First-principles data

Task: estimate the DFT (r2SCAN) result for Pd₆Cu₂Sb (space group C2/m).
Answer: unscreened plasma energy of the conduction electrons 4.49 eV, lowest of the three principal unscreened plasma energies 4.38 eV, plasmonic quality factor −ε_1/ε_2 at 633 nm 0.63, solar absorptance of an opaque sample 33 %, visible light transmittance of a 10 nm film 30 % and spectral width of the hyperbolic regime 0.00 eV

Q: What does DFT (r2SCAN) give for Ti₄ZnBi (space group Cmmm)?
A: The incompressibility is 105 GPa.